DFT results

r²SCAN predicts that Al$_{4}$CdZnO$_{8}$ in F$\bar{4}$3m has a harmonic mean of the directional hole effective masses of 0.940 m_e.
r²SCAN+D3(BJ) gives Mg$_{3}$ICl$_{5}$ in P31m (remark: doubtful) a harmonic mean of the directional hole effective masses of 2.179 m_e.
rev-vdW-DF2 predicts that a 2D form of germanium monoxide (GeO) in P4/nmm (3 ML) has a harmonic mean of the directional hole effective masses of 1.510 m_e.
LDA gives ScCu2AlO4 in C2/m (remark: doubtful) a harmonic mean of the directional hole effective masses of 5.865 m_e.